ordered Cs₀.₂₅Rb₀.₇₅MgBi in I4mm, tetragonal was studied in MACE-MPA-0 (machine-learned potential), where its bulk elastic modulus equals 18 GPa.
Within rVV10, MoTe₃S₈ in R-3m, rhombohedral is found to have a bulk elastic modulus of 35 GPa.
SnPbGe₂Si₈ in P1, triclinic was studied in PET-OMat-S (machine-learned potential), where its bulk elastic modulus equals 67 GPa.
CoPSe in Pmn21 was studied in MACE-MPA-0 (machine-learned potential), where its bulk elastic modulus equals 142 GPa.